Simulation summary

* zinc blende ZnTe, Ni interstitial: DD-RSH-CAM (remark: this charge state isn't settled) nearest-neighbour Ni–Te distance, charge state +2 2.65 Å, nearest-neighbour Ni–Te distance, charge state +1 2.61 Å
* substitutional defect Ni_Mo in an unsupported 2H-MoTe₂ sheet one monolayer thick: HSE06 hybrid DFT (remark: such sites, shapes and spins missed their lab check) nearest-neighbour Ni–Te distance in charge state +2 2.55 Å, Ni Bader charge, charge state +2 -0.04 e, nearest-neighbour Ni–Te distance in charge state +1 2.58 Å, Ni Bader charge, charge state +1 0.00 e, nearest-neighbour Ni–Te distance in charge state 0 2.55 Å, Ni Bader charge, charge state 0 -0.01 e
* trigonal Te (P3121), interstitial Ni: DD-RSH-CAM (remark: this charge state isn't settled) nearest-neighbour Ni–Te distance, charge state +2 2.69 Å